compound	symmetry	case	functional	remark	result	measured
Ca₄Ag₃Zn	Pmm2, #25	-	OFR2	-	mean atomic volume 25.8 Å3/atom	-
Mo5Ge3C	P63/mcm	-	r2SCAN	-	mean atomic volume 14.0 Å3/atom	-
V₄C₃	Cmmm, #65	-	r2SCAN	-	mean atomic volume 9.9 Å3/atom	-
W2C	P-31m	-	PBEsol	-	mean atomic volume 12.3 Å3/atom	-
Zr₆Rh₇Ga₁₆	Fm3̄m, #225	(2 1 1) face	PBEsol	-	γ_surf 1.72 J m-2	-
InPS₄	I4̄, #82	-	r²SCAN+rVV10	-	ρ 3.16 g cm⁻³; E_compound − E_competing phases 1 meV/atom; cohesive energy per atom 3.58 eV/atom	density 3.16 g/cm³ (tetragonal)
Sc₄ZrV₂₃Ge₂₄	C2, #5	-	r2SCAN	-	calculated energy band gap 0.00 eV	-
SO2	Aea2	(211) surface	r²SCAN+rVV10	-	γ_surf 0.19 J m-2	-
Zr₁₅VO₃₂	P1, #1	(1 2̄ 2) face	r²SCAN+U	with the H2O split	E_ads(H₂O) on a metal or metalloid ion -1.47 eV; H₂O adsorption energy minus NH₃ adsorption energy on a metal/metalloid cation -0.24 eV	-
Sr₂Rh₃Cu	R3̄m, #166	-	r2SCAN	-	bulk modulus B0 100 GPa	-
Pd₄B	C2/c, #15	(0 0 1) face	RPBE	-	γ_surf 1.12 J m-2	-
Cu2CdGeTeS3	Cm	(010) surface	r2SCAN	-	Ead (intact H₂, r2SCAN) -0.06 eV	-
ReAl	P4/nmm, #129	-	r2SCAN	-	bulk modulus B0 238 GPa	-
Al₅C₃N	P6₃mc, #186	(202̄1) face	r2SCAN	may be polar	γ_surf 1.87 J m-2	-
vanadium tetraphosphide (VP₄)	C2/c, #15	-	HSEsol	-	calculated energy band gap 0.96 eV	-
Fe₅Zn₃	Cmmm, #65	(1 1 0) face	r2SCAN	-	γ_surf 1.94 J m-2	-